Simulation summary

According to r2SCAN meta-GGA, interstitial H near the interface of nitrided SiO2 on Si(110) (interface 1, 9.4 Å deep in Si, 2 bonded Si neighbours when charged +1, 1 when charged -1) (remark: one site in one model; its depth differs with its charge; the same calculation in HSE06 missed its lab check) has a thermodynamic transition level ε(+1/-1) relative to the Si valence band maximum of 0.58 eV.